Calculated properties

According to PBEsol+U, Ba4CrCuF12 (C2/m) (remark: doubtful: it includes the strain energy of another functional's geometry) has a mixing energy relative to Ba2CuF6 and Ba2CrF6 in the Cmce structure of -4.597 meV per atom.